DFT results

amorphous HfO2 with 6.7 OH per 100 Å² of surface, GaCl3 adsorbed on a full inhibitor layer of aniline (bound by aniline + OH* → C6H6N* + H2O; 4.2 per nm²), less one molecule per cell,, 1.19 nm² periodic slab model | r2SCAN+rVV10 (remark: one patch of a glass that a learned potential made) | shortest distance from the molecule's Cl to the surface's H: 2.24 Å | shortest distance from the molecule's Ga to an inhibitor's C: 2.15 Å | height of the precursor's Ga above the undisturbed layer's top heavy atom: -0.7 Å | net Bader charge of the adsorbed molecule: -0.27 e
TiN (100), bare, reaction Mo(CO)6 → Mo(CO)5* + CO* at a full inhibitor layer of iodoethane (bound by EtI → C2H5* + I*; 1.7 per nm²), 1.78 nm² periodic slab model | optB88-vdW//r2SCAN+rVV10 (remark: not checked against measurements; the inhibitors move aside, over an unknown barrier) | transition-state energy (relative to the separated reactants): -0.36 eV | shift of the transition-state energy by the inhibitor (inhibited less uninhibited surface, each at its best site): 0.46 eV